Calculated properties

YCu3S3 (space group R-3), temperature: 300, doping: 20 / r2SCAN / n-type Fermi surface complexity factor Nv*K* at 10²⁰ cm⁻³ and 300 K: 3.6 / n-type PF_best/PF_worst at room temperature and the optimal doping for the best axis: 1.2 / p-type Fermi surface complexity factor Nv*K* at 10²⁰ cm⁻³ and 300 K: 2.0 / p-type PF_best/PF_worst at room temperature and the optimal doping for the best axis: 1.2